Simulation summary

At the r2SCAN+rVV10 level, CaHfN₁₁OY₁₀ [#123] shows a ρ_calc of 6.22 g/cm3, a signed distance to the hull of all other phases (positive above) of 25 meV per atom, an E_coh per atom of 6.62 eV atom⁻¹ and a density of states at the Fermi energy of 0.09 per eV per atom. At the r2SCAN+D4 level, hexagonal Ge₂Sb₂Te₅ shows a ρ_calc of 6.17 g/cm3, a signed distance to the hull of all other phases (positive above) of 30 meV per atom and a density of states at the Fermi energy of 0.05 per eV per atom. When it is measured, the density is 6.441 g/cm³ (trigonal, X-ray density). At the r2SCAN meta-GGA level, NRe₂Ru [#187] shows a ρ_calc of 16.94 g/cm3, a signed distance to the hull of all other phases (positive above) of 70 meV per atom, an E_coh per atom of 6.56 eV atom⁻¹ and a density of states at the Fermi energy of 0.45 per eV per atom. At the DFT (PBEsol) level, Ca12Si3O16(OH)4 [P-421c] shows a ρ_calc of 3.18 g/cm3. At the r2SCAN+rVV10 level, C15 Bi₂K shows a ρ_calc of 7.16 g/cm3, a signed distance to the hull of all other phases (positive above) of -40 meV per atom, an E_coh per atom of 2.35 eV atom⁻¹ and a density of states at the Fermi energy of 0.38 per eV per atom. At the r2SCAN+rVV10 level, Al₂AsCs₂RbSe₃ [#11] shows a ρ_calc of 4.02 g/cm3, a signed distance to the hull of all other phases (positive above) of 38 meV per atom and an E_coh per atom of 3.54 eV atom⁻¹. At the r2SCAN meta-GGA level, Mg₂O₄Sn [#91] shows a ρ_calc of 4.76 g/cm3, a signed distance to the hull of all other phases (positive above) of -11 meV per atom and an E_coh per atom of 5.09 eV atom⁻¹. Experimentally, Mg2O4Sn (Fd-3m) has a density of 4.74 g/cm³. At the r2SCAN meta-GGA level, Co₁₆Lu₁₅Ni₁₇ [#166] shows a ρ_calc of 11.01 g/cm3, a signed distance to the hull of all other phases (positive above) of 10 meV per atom, an E_coh per atom of 4.91 eV atom⁻¹ and a density of states at the Fermi energy of 0.66 per eV per atom.